First-principles data

Mg2AuGa3 [Pmm2] was studied in r²SCAN, where its real part of the relative permittivity at 633 nm equals -4.6 and its imaginary dielectric function ε<sub>2</sub>(633 nm) equals 29.
MnCaO<sub>2</sub> [P4/mmm] was studied in r2SCAN+U, where its maximum local spin magnetic moment μ<sub>spin</sub> within a sphere equals 4.33 μB.
Within r²SCAN, Pt9AuAl2 [P4/mmm] is found to have a formation energy per atom of -0.5 eV per atom.
Within r²SCAN, Rh<sub>12</sub>Cr<sub>3</sub>V [P4/mmm] (remark: metallic, and in good metals electrons carry most of the heat) is found to have a ratio of bulk to shear moduli (K/G) of 1.62, a longitudinal wave velocity of 6.30 km/s, a v<sub>t</sub> of 3.67 km/s, a mean sound speed of 4.07 km/s, a characteristic Debye temperature Θ of 508 K and a minimum lattice thermal conductivity of 1.3 W/m-K.
TmPm<sub>2</sub>Li<sub>3</sub>Se<sub>6</sub> [C2/m] was studied in r²SCAN, where its splitting of the top two valence bands equals 0.09 eV.
Zn<sub>11</sub>AuCa [C2/m] was studied in r²SCAN, where its reflectivity for light of wavelength 450 nm equals 71 %, its reflectivity for light of wavelength 550 nm equals 71 %, its reflectivity for light of wavelength 633 nm equals 72 % and its reflectivity for light of wavelength 650 nm equals 72 %.
C<sub>10</sub>H<sub>13</sub>N<sub>2</sub>O<sub>7</sub>Re [P-1] was studied in r2SCAN+rVV10, where its formation energy per atom equals -0.6 eV per atom.
Sc2MnGeSi [C2/m] was studied in r²SCAN, where its maximum ρλ over the transport axes equals 75.6 ×10⁻¹⁶ Ω m².
CeLaH<sub>2</sub>Te<sub>2</sub> [P-6m2] was studied in r²SCAN, where its formation energy per atom equals -1.4 eV per atom.
Within r²SCAN, 6H-BaTcO3 [P63/mmc] is found to have an elastic modulus c<sub>11</sub> of 251 GPa, an elastic modulus c<sub>12</sub> of 90.3 GPa, an elastic modulus c<sub>13</sub> of 86.3 GPa, an elastic modulus c<sub>33</sub> of 239 GPa and an elastic modulus c<sub>44</sub> of 66.7 GPa.
C<sub>15</sub>H<sub>18</sub>ClNO [P-1] was studied in r2SCAN+rVV10, where its mean atomic volume equals 9 Å^3/atom.
Within r2SCAN+rVV10, Ag5Te6 [C2/m] is found to have an Ag–Te nearest-neighbor distance of 2.77 Å.
Within r²SCAN, GaIn<sub>3</sub>Ba [I4mm] is found to have a ⟨q<sub>Bader</sub>⟩(Ba) of 1.25 e, a ⟨q<sub>Bader</sub>⟩(In) of -0.26 e and a ⟨q<sub>Bader</sub>⟩(Ga) of -0.46 e.
Within r²SCAN, TiPd8In2 [C2/m] is found to have a volume-normalized absorption cross section of a small nanosphere in water (400–700 nm) of 13 μm²/μm³ and a volume-normalized absorption cross section of a small nanosphere in water (700–1350 nm) of 3.8 μm²/μm³.
MoPaSc<sub>2</sub>O<sub>8</sub> [Cmmm] was studied in r²SCAN, where its electron effective mass along a equals 6.6 mₑ, its effective mass of electrons along the crystallographic b axis equals 8.3 mₑ and its conduction-band effective mass along c equals 11 mₑ.
Within r²SCAN, Zn<sub>10</sub>Mn<sub>3</sub> [Fmm2] is found to have an electronic DOS at the Fermi energy of 0.30 per eV per atom.